When ZrSeS (P3m1) is calculated with r2SCAN and r2SCAN+rVV10, the ordinary refractive index is 3.384 and the refractive index n_c (E ∥ c) is 2.374. We ran DFT (r2SCAN) on MgAl6O10 (Cm) and found that its index of refraction (polarization at polar angle 34° from z, azimuth 0° from x) is 1.717, its index of refraction (polarization at polar angle 56° from z, azimuth 180° from x) is 1.719 and its index of refraction for b-polarized light is 1.720. As measured, MgAl6O10 (spinel, Fd-3m) has a refractive index of 1.7266 (at 589 nm, synthetic, MgO.3Al2O3). When HoAgSe2 (I41md) is calculated with DFT (r2SCAN), the ordinary refractive index is 2.867 and the refractive index n_c (E ∥ c) is 2.710. When BeZnTe2 (R3m) is calculated with DFT (r2SCAN), the ordinary refractive index is 2.701 and the refractive index n_c (E ∥ c) is 2.726. We ran DFT (r2SCAN) on Ho3GaO6 (Cmc21) and found that its refractive index for light polarized along the a axis is 1.955, its index of refraction for b-polarized light is 1.952 and its refractive index n_c (E ∥ c) is 1.990. We ran r2SCAN and r2SCAN+U on Mg2Mo3O8 (P63mc) and found that its ordinary refractive index is 2.986 and its refractive index n_c (E ∥ c) is 1.885. When chalcopyrite AlAgS2 is calculated with DFT (r2SCAN), the ordinary refractive index is 2.319 and the refractive index n_c (E ∥ c) is 2.243. Experiment gives it a refractive index of 2.3 (chalcopyrite). When CsTbSiS4 (P212121) is calculated with r2SCAN and r2SCAN+rVV10, the refractive index for light polarized along the a axis is 2.162, the index of refraction for b-polarized light is 2.121 and the refractive index n_c (E ∥ c) is 1.953. We ran DFT (r2SCAN) on Rb2S3 (Cmc21) and found that its refractive index for light polarized along the a axis is 2.080, its index of refraction for b-polarized light is 1.771 and its refractive index n_c (E ∥ c) is 1.873. We ran DFT (r2SCAN) on Au2B2SeS3 (C2) and found that its index of refraction (polarization at polar angle 36° from z, azimuth 0° from x) is 2.887, its index of refraction for b-polarized light is 3.079 and its index of refraction (polarization at polar angle 54° from z, azimuth 180° from x) is 3.241. We ran DFT (r2SCAN) on LaHfO2N (I212121) and found that its refractive index for light polarized along the a axis is 2.487, its index of refraction for b-polarized light is 2.398 and its refractive index n_c (E ∥ c) is 2.345. We ran DFT (r2SCAN) on Al2ZnSe3S (P1) and found that its index of refraction (polarization at polar angle 74° from z, azimuth −132° from x) is 2.318, its index of refraction (polarization at polar angle 29° from z, azimuth −11° from x) is 2.327 and its index of refraction (polarization at polar angle 66° from z, azimuth 131° from x) is 2.332. When Zn2YLaAs2O2 (P4mm) is calculated with DFT (r2SCAN), the ordinary refractive index is 3.124 and the refractive index n_c (E ∥ c) is 2.689. When Hg2NaO2I (P6222) is calculated with DFT (r2SCAN), the ordinary refractive index is 2.274 and the refractive index n_c (E ∥ c) is 2.055. When SeO2 (P41212) is calculated with DFT (r2SCAN), the ordinary refractive index is 2.098 and the refractive index n_c (E ∥ c) is 2.212. Experiment gives SeO2 (P42/mbc) a refractive index of 1.76 (at 589 nm, in the basal plane) and a refractive index of 1.76 (at 589 nm). We ran DFT (r2SCAN) on SnLaSbO6 (P312) and found that its ordinary refractive index is 1.946 and its refractive index n_c (E ∥ c) is 1.869. We ran DFT (r2SCAN) on Al17O21N3 (P1) and found that its index of refraction (polarization at polar angle 29° from z, azimuth 103° from x) is 1.775, its index of refraction (polarization at polar angle 63° from z, azimuth −55° from x) is 1.783 and its index of refraction (polarization at polar angle 81° from z, azimuth −150° from x) is 1.790. When CuAu-ordered In0.5Al0.5As (P-4m2) is calculated with r2SCAN and r2SCAN+rVV10, the ordinary refractive index is 3.129 and the refractive index n_c (E ∥ c) is 3.130. When SnTiZr2O8 (P2) is calculated with DFT (r2SCAN), the index of refraction for b-polarized light is 2.155, the index of refraction (polarization at polar angle 58° from z, azimuth 180° from x) is 2.242 and the index of refraction (polarization at polar angle 32° from z, azimuth 0° from x) is 2.263. We ran r2SCAN and r2SCAN+rVV10 on SnCuLa3Se7 (P63) and found that its ordinary refractive index is 2.857 and its refractive index n_c (E ∥ c) is 2.825. We ran r2SCAN and r2SCAN+rVV10 on BaSrCa2Sb2O (I4mm) and found that its ordinary refractive index is 2.829 and its refractive index n_c (E ∥ c) is 2.649. When GaScAg2Se4 (I-4) is calculated with r2SCAN and r2SCAN+rVV10, the ordinary refractive index is 2.639 and the refractive index n_c (E ∥ c) is 2.628. When HfP2Se6 (R3) is calculated with r2SCAN and r2SCAN+rVV10, the ordinary refractive index is 2.863 and the refractive index n_c (E ∥ c) is 2.290. When Al5C3N (P63mc) is calculated with DFT (r2SCAN), the ordinary refractive index is 2.501 and the refractive index n_c (E ∥ c) is 2.636.